{"formula": "a-In-Ga-Zn-O (In:Ga:Zn = 4:1:1) containing an H_i defect", "case": "averaged across samples", "xc": "HSE06 (relaxed in HSE06)", "remark": "a learned potential made the glass; not checked against measurements; the RPA puts such levels lower in energy", "depth of the (+1/-1) level below the conduction band edge with each charge state at its most stable site and only the hydride counted at -1 [eV]": -1.05}
{"formula": "amorphous SiBCN with 8% H (modelled as Si28B24N54C8H10)", "case": "one Ar atom, at one cell's bottleneck, in a ring of 4 Si, 3 B and 7 N atoms, centred 1.73 Å from the nearest atom of the undisturbed glass, closest contact Ar to H 2.07 Å", "xc": "r2SCAN+rVV10", "remark": "not checked against measurements; the glass is a bond-switching model", "permeation activation energy E_P (maximum along the most favorable pathway through the glass, measured from the free gas) [eV]": 4.29, "percolation barrier for diffusion through the glass, measured from the deepest site [eV]": 4.45, "ZPVE contribution to the permeation energy barrier [eV]": 0.04}
{"formula": "the second transition state in the aqueous cleavage of the Si-O bond of Si(OSiH3)2F-OSiH3 (a cluster model of SiO2) by HF with HCl", "case": "3 further explicit waters, etchant at 1 mol/L, its parts already together, associative path; at this point: H transfer", "xc": "ωB97M-V/SMD//B3LYP-D4", "Si-O Wiberg bond order (bond to the leaving group)": 0.46, "net atomic charge of the silicon centre from intrinsic atomic orbitals [e]": 1.96, "leaving O atom charge (IAO) [e]": -0.91}
{"formula": "gaseous AlH3(thf)", "case": "name: trihydrido(tetrahydrofuran)aluminium", "xc": "CCSD(T)//ωB97X-D3(BJ)", "remark": "not checked against measurements", "vertical IE [eV]": 9.86, "adiabatic ionisation energy [eV]": 8.50}
{"formula": "GaAs", "sg": "F-43m", "case": "ordered alloy with S on 1 of 8 As sites, neutral Ga8As7S cell of symmetry F-43m, in tension along [111], other stresses relaxed", "xc": "HSE06 on r2SCAN geometries", "remark": "not checked against measurements; a rough estimate, from a coarse k-mesh; earlier instabilities weren't tested", "ideal tensile strength (ITS) estimate at the critical strain from r2SCAN [GPa]": 8.86}
{"formula": "gaseous FeCpCl(CO)⁻", "case": "quartet, anion of: carbonylchloro(cyclopentadienyl)iron", "xc": "PBE0-D3(BJ)//ωB97X-D3(BJ)", "remark": "a ground state's spin is unsure", "doublet–quartet electronic energy gap (E_D − E_Q) [eV]": 0.18}
{"formula": "wurtzite AlN", "case": "vacancy–vacancy complex (VAl–VN), charge +1, spin 1/2, about C1 symmetry, nucleus: N with 3 Al at 1.79 to 1.82 Å, 3.4 Å from the atom with the most spin", "xc": "r2SCAN on HSE06 geometries", "Voronoi spin population of the atom [electrons]": 0.076}
{"formula": "amorphous SiO₂ with one OH group per six Si atoms (Si₃₆O₇₅H₆ model)", "case": "reaction Si-O + H2O → Si-OH + H-O of one molecule with one Si-O bond, representative scissile bond of 1.62 Å, attacked Si center 4-fold coordinated by O, departing O 2-fold by Si with a bond angle of 131°", "xc": "r2SCAN+rVV10", "remark": "the glass is a bond-switching model", "zero-point energy correction to the pre-reaction complex energy (relative to the free gas and the empty glass) [eV]": 0.10, "zero-point energy correction to the transition-state energy relative to the free gas and the empty glass [eV]": 0.03, "ZPE correction to the reaction energy (from the gas-phase molecule and pristine glass) [eV]": 0.10}